compound & space group & system & method & work function [eV] \\
\hline
Sr2LaTaAs4 & C2/m & (100) surface, 14.3 Å film & DFT (r2SCAN) & 1.52 \\
W₂MoSi₆ & C222, No. 21 & (001) facet, 13.2 Å film & DFT (r2SCAN) & 4.20 \\
PbBi & P4/mmm, No. 123 & (110) facet, 5.0 Å film & DFT (PBE) & 3.50 \\
WN & - & (112̄0) slab, about 7 Å thick, with Ta for the outermost W & DFT-LDA & 4.67 \\